Formula & Space group & Case & Theory & Remark & Result \\
\hline
the gas-phase addition MoO2Cl2 + BCl3 → MoO(BCl2O)Cl3 & - & - & transition-state theory with Eckart tunneling on r2SCAN-D4//ωB97X-D3(BJ) & not checked against measurements; part of the path wasn't followed, so the barrier may be higher; may be far slower at low pressure & log10 of the bimolecular rate constant in cm³/(molecule·s) at 100 °C (high-pressure limit) -15.2; log10 of the bimolecular rate constant in cm³/(molecule·s) at 200 °C (high-pressure limit) -15.3; log10 of the bimolecular rate constant in cm³/(molecule·s) at 300 °C (high-pressure limit) -15.2; log10 of the bimolecular rate constant in cm³/(molecule·s) at 400 °C (high-pressure limit) -15.2 \\
one P atom filling a single Al vacancy in the top atomic layer of the Al-terminated (100) facet of NiAl & - & - & rev-vdW-DF2 & this method missed its lab check on pure metals; metastable, as the impurity lies lower away from the site; reference state: run without spin, though it may be magnetic & E$_{seg}$ (vs. equivalent site 5.7 Å deep, negative when this site is preferred) -1.20 eV \\
surface decomposition of SiIN(CH$_3$)$_2$* to SiN(CH$_3$)$_2$* + I* on the Si termination of tetragonal-phase MoSi$_2$(112) & - & - & rev-vdW-DF2 & this method missed its lab check & E$_{TS}$ − E$_{IS}$, with the adsorbed reactant as initial state 0.13 eV \\
bare Mo(110) & - & reaction [C4H9S]* + SiH3(NiPr2) → NiPr2* + [C4H9S]SiH3 (SiH3(NiPr2) = (diisopropylamino)silane) at a full inhibitor layer of butanethiol (bound by BuSH → C4H9S* + ½ H2; 5.9 per nm²), less one molecule per cell,, 1.54 nm² cell, gas at 10 Pa & transition-state theory on optB88-vdW//r2SCAN+rVV10 & not checked against measurements; from a constrained structure, not a true saddle; with estimated vibrations & log10 of the rate constant from the adsorbed state in s⁻¹ at 250 °C -28.6 \\
CH$_2$N* → CH$_2$* + N* on the Al-terminated Al$_3$Ta(110) surface & - & - & rev-vdW-DF2 & this method missed its lab check & E$_{TS}$ − E$_{IS}$, with the adsorbed reactant as initial state 1.22 eV \\
amorphous In-Ga-Zn oxide (In:Ga:Zn = 2:2:1) & - & O atom (bonded to 1 In and 2 Ga at 1.82 to 2.31 Å), defect-free, quenched sample 2 & LAK on r2SCAN geometries & such values missed their lab check; a learned potential made the glass; the sign means little, as η is near 1 & electric quadrupole coupling constant C_Q of the O-17 nucleus -3.43 MHz \\
gaseous RuHF2 & - & name: difluorohydridoruthenium & ωB97M-V without VV10//ωB97X-D3(BJ) & not checked against measurements & mean static electronic polarizability volume α′ 5.23 Å3 \\
gas-phase dissociative electron attachment e⁻ + SiF2(OEt) → SiF(OEt) + F⁻ & - & - & PBE0-D3(BJ)//ωB97X-D3(BJ) & not checked against measurements & reaction threshold energy from thermochemistry at 0 K 1.29 eV \\
an adatom of Sb on free-standing monolayer 1T-HfSe2 & - & - & HSE06 & not checked against measurements & uncharged defect formation energy with solid antimony as the reservoir 2.21 eV \\
monoclinic HfO$_2$ & - & missing oxygen atom complexed with a missing hafnium atom, charge -3, spin 1/2, on the O site with 3 Hf at a mean 2.08 Å, about C1 symmetry, nucleus: O with 3 Hf at 2.05 to 2.11 Å, 2.11 Å from the atom with the most spin & HSE06 & - & isotropic hyperfine parameter a for ¹⁷O -7.69 MHz; ¹⁷O anisotropic HFCC A$_{aniso}$ (A∥ = A$_{iso}$ + 2A_aniso) -3.80 MHz; ¹⁷O quadrupolar coupling constant C$_Q$ -1.12 MHz; η$_Q$ 0.80; integrated spin magnetization in the atom's Voronoi volume 0.062 electrons; local s-channel spin population (PAW-sphere projection) 0.001 electrons \\
a free-standing (110) film of 8 cation layers cut from polar orthorhombic (Pca21) ZrO2 & - & polar axis c, at +3% biaxial strain, bare & one-shot HSE06 on r2SCAN+rVV10 orbitals and geometries & this method missed its lab check; the k-mesh can miss a band edge & depth of the bulk valence band maximum below the average of the two surface vacuum levels 6.88 eV \\
amorphous In-Zn oxide (In:Zn = 1:1) & - & O atom (bonded to 2 In and 2 Zn; 2.90 Å from the defect) (the lower in coupling of 2 such) at an O vacancy holding two H (charge 0; as two H on metals; the missing O was bonded to 4 In; nearest metals In at 2.1 Å, In at 2.1 Å, In at 2.3 Å, In at 2.5 Å and In at 3.5 Å) & LAK on r2SCAN geometries & such values missed their lab check; a learned potential made the glass; includes a lasting rearrangement of the glass & electric quadrupole coupling constant C_Q of the O-17 nucleus -1.61 MHz \\
Σ13 (111) twist grain boundary in fcc Ir & - & - & PBEsol+SOC + Landauer transport & the same calculation in r2SCAN missed its lab check & areal resistance 0.457 fΩ m²; R̄ 45.3 %; Landauer conductance per unit area 0.9924 ×10¹⁵ S/m² \\
polar orthorhombic (Pca21) ZrO$_2$ with In on 6.25% of the cation sites and Nb on 6.25% of the cation sites & - & stress-free, one quasi-random Zr28In2Nb2O64 cell & HSE06 & not checked against measurements & B$_H$ 192 GPa; Hill shear modulus, G$_H$ 103 GPa \\
ordered Ge$_{0.25}$Si$_{0.75}$ & P$\bar{4}$m2 & phosphorus on the silicon site, an ordered alloy, on the 1c site with 4 Si neighbours at a mean 2.36 Å & r2SCAN with HSE06 band edges + a hydrogenic model with r2SCAN's band mass & this method missed its lab check & ε(+/0) − E$_v$ 0.90 eV; E$_c$ − ε(+/0) 0.03 eV \\
CH2OH adsorbed on Si-terminated C54-TiSi2(111) & - & - & r2SCAN+rVV10//rev-vdW-DF2 & the same calculation in rev-vdW-DF2 missed its lab check & ΔE$_{form}$ with CH$_4$, H$_2$O and H$_2$ gases as the energy reference 1.22 eV \\